Calculated properties

amorphous indium gallium oxide with an atomic In:Ga ratio of 1:1, O atom (neighbours In at 2.04 Å (which has 6 O), In at 2.14 Å (5 O), In at 2.15 Å (7 O); 3.4 Å from the defect) at an O vacancy (charge 0; the missing O was bonded to 1 In and 2 Ga; nearest metals Ga at 1.4 Å, Ga at 1.6 Å, In at 2.6 Å, In at 3.8 Å and In at 3.9 Å), broadening of 1 eV, energy axis shifted so the ZnO peak matches experiment by LAK with a full core hole on r2SCAN geometries (remark: such values missed their lab check; a learned potential made the glass) -> O K-edge absorption onset at a cross section of 0.25 Mb 531.25 eV, center of gravity of the O K-edge absorption from 528 to 548 eV 538.41 eV, O K-edge XANES peak energy (peak 1 of 5) 533.3 eV, O K-edge absorption peak energy (2nd of 5 peaks) 538.2 eV, photon energy at the 3rd of 5 O K-edge absorption maxima 540.2 eV, position of the 4th of 5 absorption peaks at the O K edge 543.2 eV
glassy InGaZnO4, O atom (neighbours Ga at 1.91 Å (which has 5 O), Zn at 1.99 Å (4 O), In at 2.01 Å (5 O)), sample 2, generated by quenching, no defect introduced, smeared by 1 eV, energy axis anchored to the peak position measured for ZnO by LAK with a full core hole on r2SCAN geometries (remark: such values missed their lab check; a learned potential made the glass) -> O K-edge absorption onset at a cross section of 0.25 Mb 531.17 eV, center of gravity of the O K-edge absorption from 528 to 548 eV 538.36 eV, O K-edge XANES peak energy (peak 1 of 4) 534.6 eV, O K-edge absorption peak energy (2nd of 4 peaks) 535.8 eV, photon energy at the 3rd of 4 O K-edge absorption maxima 540.8 eV, position of the 4th of 4 absorption peaks at the O K edge 543.1 eV
amorphous indium zinc oxide with an atomic In:Zn ratio of 1:1, O atom (neighbours Zn at 1.98 Å (which has 4 O), Zn at 2.00 Å (4 O), Zn at 2.06 Å (4 O), In at 2.17 Å (5 O); 2.73 Å from the defect) at an O vacancy (charge 0; the missing O was bonded to 3 In; nearest metals In at 1.8 Å, In at 1.9 Å, In at 2.7 Å, Zn at 3.0 Å and Zn at 3.3 Å), broadening of 1 eV, energy axis shifted so the ZnO peak matches experiment by r2SCAN with half a core hole (remark: such values missed their lab check; a learned potential made the glass) -> O K-edge absorption onset at a cross section of 0.25 Mb 531.55 eV, center of gravity of the O K-edge absorption from 528 to 548 eV 538.66 eV, O K-edge XANES peak energy (peak 1 of 4) 536.0 eV, O K-edge absorption peak energy (2nd of 4 peaks) 538.9 eV, photon energy at the 3rd of 4 O K-edge absorption maxima 542.6 eV, position of the 4th of 4 absorption peaks at the O K edge 546.5 eV
amorphous InGaZnO_x (In/Ga/Zn molar ratio 1/2/1), O atom (of a hydroxyl; neighbours Zn at 1.94 Å (which has 4 O), Ga at 1.96 Å (5 O), Zn at 2.23 Å (5 O); H at 0.978 Å; 0.98 Å from the defect) at interstitial H (charge +1; as a hydroxyl; nearest metals Ga at 2.3 Å, Zn at 2.4 Å, Ga at 2.5 Å, Zn at 2.7 Å and Ga at 2.9 Å), broadening of 1 eV, energy axis shifted so the ZnO peak matches experiment by LAK with a full core hole on r2SCAN geometries (remark: such values missed their lab check; a learned potential made the glass) -> O K-edge absorption onset at a cross section of 0.25 Mb 534.27 eV, center of gravity of the O K-edge absorption from 528 to 548 eV 539.57 eV, O K-edge XANES peak energy (peak 1 of 3) 536.1 eV, O K-edge absorption peak energy (2nd of 3 peaks) 538.2 eV, photon energy at the 3rd of 3 O K-edge absorption maxima 544.5 eV
amorphous InGaZnO_x (In/Ga/Zn molar ratio 1/1/4), O atom (neighbours Zn at 1.87 Å (which has 4 O), Zn at 1.94 Å (5 O), Zn at 2.03 Å (6 O), Ga at 2.04 Å (5 O)), sample 3, generated by quenching, no defect introduced, smeared by 1 eV, energy axis anchored to the peak position measured for ZnO by r2SCAN with half a core hole (remark: such values missed their lab check; a learned potential made the glass) -> O K-edge absorption onset at a cross section of 0.25 Mb 532.15 eV, center of gravity of the O K-edge absorption from 528 to 548 eV 539.22 eV, O K-edge XANES peak energy (peak 1 of 4) 534.6 eV, O K-edge absorption peak energy (2nd of 4 peaks) 537.7 eV, photon energy at the 3rd of 4 O K-edge absorption maxima 540.7 eV, position of the 4th of 4 absorption peaks at the O K edge 543.4 eV
amorphous In-Ga-Zn oxide (In:Ga:Zn = 3:1:2), O atom (neighbours In at 2.05 Å (which has 5 O), In at 2.08 Å (5 O), In at 2.20 Å (6 O); 2.98 Å from the defect) at an O vacancy (charge +2; the missing O was bonded to 1 In, 1 Ga and 2 Zn; nearest metals Zn at 2.0 Å, Zn at 2.3 Å, In at 2.6 Å, Ga at 2.6 Å and In at 3.3 Å), 1 eV broadening, energy scale calibrated to ZnO's measured peak by r2SCAN with half a core hole (remark: such values missed their lab check; a learned potential made the glass) -> O K-edge absorption onset at a cross section of 0.25 Mb 530.35 eV, center of gravity of the O K-edge absorption from 528 to 548 eV 538.33 eV, O K-edge XANES peak energy (peak 1 of 5) 532.8 eV, O K-edge absorption peak energy (2nd of 5 peaks) 535.5 eV, photon energy at the 3rd of 5 O K-edge absorption maxima 538.1 eV, position of the 4th of 5 absorption peaks at the O K edge 540.7 eV
amorphous In-Ga-Zn oxide (In:Ga:Zn = 10:1:1), O atom (neighbours Zn at 1.94 Å (which has 4 O), In at 2.03 Å (4 O), In at 2.03 Å (6 O)), defect-free, quenched sample 4, rearranged to a lower form, 1 eV broadening, energy scale calibrated to ZnO's measured peak by LAK with a full core hole on r2SCAN geometries (remark: such values missed their lab check; a learned potential made the glass) -> O K-edge absorption onset at a cross section of 0.25 Mb 531.17 eV, center of gravity of the O K-edge absorption from 528 to 548 eV 538.25 eV, O K-edge XANES peak energy (peak 1 of 3) 532.7 eV, O K-edge absorption peak energy (2nd of 3 peaks) 535.8 eV, photon energy at the 3rd of 3 O K-edge absorption maxima 547.3 eV
amorphous InGaZnO_x (In/Ga/Zn molar ratio 2/2/1), O atom (neighbours Ga at 1.85 Å (which has 4 O), Ga at 1.87 Å (5 O), Ga at 2.07 Å (5 O)), sample 3, generated by quenching, no defect introduced, smeared by 1 eV, energy axis anchored to the peak position measured for ZnO by r2SCAN with half a core hole (remark: such values missed their lab check; a learned potential made the glass) -> O K-edge absorption onset at a cross section of 0.25 Mb 532.57 eV, center of gravity of the O K-edge absorption from 528 to 548 eV 538.98 eV, O K-edge XANES peak energy (peak 1 of 4) 535.2 eV, O K-edge absorption peak energy (2nd of 4 peaks) 538.2 eV, photon energy at the 3rd of 4 O K-edge absorption maxima 540.1 eV, position of the 4th of 4 absorption peaks at the O K edge 545.4 eV